Cs2MgC2O6 (R-3m, #166)
functional: MACE-MPA-0 (machine-learned potential)
stiffness matrix element C44: 12.91 GPa
Hill-averaged Poisson ratio: 0.227
polycrystalline longitudinal elastic wave velocity v_l: 3.312 km/s
polycrystalline shear wave velocity: 1.968 km/s
Debye temperature from elastic wave velocities: 254.2 K

Mg3Ti2Ru (P4/mmm, #123)
functional: PET-OMat-S (machine-learned potential)
modulus of rigidity (Hill average): 26.60 GPa
Young's modulus (Voigt–Reuss–Hill average): 70.18 GPa
stiffness matrix element C11: 164.7 GPa
stiffness matrix element C12: 19.90 GPa
stiffness matrix element C13: 53.58 GPa
stiffness matrix element C33: 58.68 GPa

SnSTe (C2/m, #12), +1.6% biaxial strain parallel to (100)
functional: r2SCAN+rVV10
unit cell dimension a: 13.14 Å
b-axis length: 3.930 Å
unit cell dimension c: 6.824 Å
mass per unit volume: 5.277 g/cm³
mean NN distance: 2.725 Å
shortest Sn nearest-neighbour distance: 2.632 Å

Ti4S5O (C2, #5)
functional: DFT (PBEsol)
ΔE_f: -1.7 eV atom⁻¹

Hf2ZrCN2 (P3m1, #156), +3% [11-20] uniaxial strain
functional: optB86b-vdW
N(E) within ~0.2 eV of E_F: 0.273 states/eV per atom
strain energy: 13.09 meV/atom
uniaxial stress (tension positive): 11.70 GPa

InGa2AlP4 (P3m1, #156)
functional: DFT (r2SCAN)
theoretical bandgap energy: 1.4 eV

MgPb2Se3 (P-3m1, #164)
functional: PET-OMat-S (machine-learned potential)
directionally averaged lattice thermal conductivity κ_L at room temperature: 0.841 W/mK
lattice thermal conductivity perpendicular to the c axis at room temperature: 0.834 W/mK
c-axis lattice thermal conductivity at room temperature: 0.853 W/mK
isotopically pure lattice thermal conductivity κ_pure at room temperature, averaged over x, y and z: 0.842 W/mK

CaInO2Cl (C2/m)
functional: hybrid DFT (HSE06)
ΔE_f: -2.2 eV atom⁻¹